DFT results

compound & space group & theory & remark & excess enthalpy over a mechanical mixture of Cm Au2HgSiSSe3 and Cm Au2HgSiSTe3 [meV per atom] \\
\hline
Au2HgSiSTeSe2 & Cm & PBEsol+D3 & doubtful: it includes the strain energy of another functional's geometry & 4.996 \\